[r2SCAN+U] NiAl5O9(110) surface (Cc, No. 9) (remark: may be polar): surface energy = 1.88 J/m2
[r2SCAN] ZrSn2(021) surface (Cmcm, No. 63): surface energy = 0.87 J/m2
[r2SCAN+rVV10] Cs8PdI6(310) surface (I4/mmm, No. 139): surface energy = 0.26 J/m2
[r2SCAN] ThPdIn (P-62m), (11-21) surface: surface energy = 1.21 J/m2